Simulation summary

compound; symmetry; method; remark; result; lab value
ZnCd2MgSe4; P3m1, No. 156; MACE-MPA-0+D3(BJ) (machine-learned potential); -; "Voigt–Reuss–Hill shear modulus 14.46 GPa; VRH-averaged elastic modulus E 39.43 GPa; C11 68.61 GPa; C12 41.26 GPa; C13 32.18 GPa; C33 86.08 GPa"; -
Al4CuNi; P4/mmm, No. 123; MACE-MPA-0 (machine-learned potential); -; "Voigt–Reuss–Hill shear modulus 51.27 GPa; VRH-averaged elastic modulus E 132.1 GPa; C11 196.8 GPa; C12 38.39 GPa; C13 67.07 GPa; C33 200.4 GPa"; -
PtCoGeSi; Pmn2_1, No. 31; MACE-MPA-0 (machine-learned potential); -; "Voigt–Reuss–Hill shear modulus 70.07 GPa; VRH-averaged elastic modulus E 183.9 GPa"; -
Al2Ni2ZrHf; P-62m, No. 189; PET-OMat-S (machine-learned potential); -; "Voigt–Reuss–Hill shear modulus 59.35 GPa; VRH-averaged elastic modulus E 155.0 GPa; C11 212.7 GPa; C12 73.18 GPa; C13 118.9 GPa; C33 153.1 GPa"; -
CdMgPI; P3m1, No. 156; PBE+D3(BJ); -; "Voigt–Reuss–Hill shear modulus 6.89 GPa; VRH-averaged elastic modulus E 19.03 GPa; C11 68.49 GPa; C12 36.95 GPa; C13 7.96 GPa"; -
rock-salt SnSe; Fm-3m; DFT-r2SCAN; -; "Voigt–Reuss–Hill shear modulus 32.29 GPa; VRH-averaged elastic modulus E 80.79 GPa; C11 137.5 GPa; C12 12.28 GPa; C44 20.03 GPa; ν_VRH 0.251"; SnSe (α, Pnma): shear modulus = 16 GPa, Young's modulus = 39 GPa, Poisson's ratio = 0.22
Zn2GeSnO6; R3; MACE-MPA-0+D3(BJ) (machine-learned potential); -; "Voigt–Reuss–Hill shear modulus 49.56 GPa; VRH-averaged elastic modulus E 134.9 GPa; C11 300.1 GPa; C12 146.7 GPa; C13 92.43 GPa; C33 226.2 GPa"; -
Ag4TeO5; P-1, No. 2; SevenNet-0 (machine-learned potential); -; "Voigt–Reuss–Hill shear modulus 9.30 GPa; VRH-averaged elastic modulus E 26.09 GPa; ν_VRH 0.402; aggregate compressional wave velocity VP 2.825 km s⁻¹; isotropic aggregate VS 1.143 km s⁻¹; Debye temperature from elastic constants 156.6 K"; -
alpha-cesium tin triiodide; -; PET-MAD-S 1.6+D3(BJ) (machine-learned potential); -; "Voigt–Reuss–Hill shear modulus 8.56 GPa; VRH-averaged elastic modulus E 21.85 GPa; C11 39.42 GPa; C12 4.75 GPa; C44 5.11 GPa; ν_VRH 0.277"; -
ordered In0.75Ga0.25P; P-43m, No. 215; AM05; -; "Voigt–Reuss–Hill shear modulus 35.95 GPa; VRH-averaged elastic modulus E 91.60 GPa; C11 99.67 GPa; C12 51.41 GPa; C44 46.97 GPa"; -
NaLiTa2O6; R3; MACE-MPA-0 (machine-learned potential); -; "Voigt–Reuss–Hill shear modulus 70.70 GPa; VRH-averaged elastic modulus E 172.8 GPa; C11 200.6 GPa; C12 40.96 GPa; C13 60.77 GPa; C33 206.4 GPa"; -
Ru2ZrHfO8; C222, No. 21; SevenNet-l3i5 (machine-learned potential); not the ground state; "Voigt–Reuss–Hill shear modulus 35.67 GPa; VRH-averaged elastic modulus E 101.1 GPa"; -